| Compound | Case | Functional | Remark | Spin-up minus spin-down s-electron count in the atomic PAW sphere [electrons] | p spin population ρ_p inside the atom's PAW sphere [electrons] |
|---|---|---|---|---|---|
| low-density a-InGaZnO4 (ρ = 4.75 g/cm³) | O atom (neighbours Zn at 1.90 Å (which has 4 O), In at 2.07 Å (5 O), In at 2.08 Å (4 O); 2.48 Å from the defect) at an O vacancy holding two H (charge +1; as two H on metals; the missing O was bonded to 2 In and 1 Ga; nearest metals Ga at 1.7 Å, In at 2.0 Å, In at 2.4 Å, Ga at 3.3 Å and Zn at 3.9 Å) | r2SCAN | a learned potential made the glass; the structure isn't a minimum in HSE06; this form is never the stable one in HSE06 | 0.004 | 0.043 |